When ordered Cd0.25Hg0.25Zn0.5Se in P3m1, #156 (P3m1 order with 30% unlike pairs) is calculated with GGA-PBEsol, the energy relative to the P3m1 ordering with 20% unlike pairs is -0.183 meV per atom.

When YScN2 in Cm, #8 is calculated with GGA-PBEsol (remark: doubtful: it includes the strain energy of another functional's geometry), the energy relative to the ordered C2/m structure is -4.821 meV per atom.

We ran PET-OMAD-S (machine-learned potential) on ordered Zr0.5Hf0.5Si in Pmmn, #59 and found that its atomic volume is 17 A^3/atom.

We ran GGA-PBEsol on Ga3NPAs in P3m1, #156 (on the lattice of Al3NPAs) and found that its c33 is 208.1 GPa, its c44 is 44.00 GPa, its Poisson's ratio (Voigt–Reuss–Hill average) is 0.300, its isotropic aggregate V_P is 5.539 km/s, its transverse acoustic velocity v_T in polycrystalline form is 2.961 km/s and its θ_D from elastic constants is 379.0 K.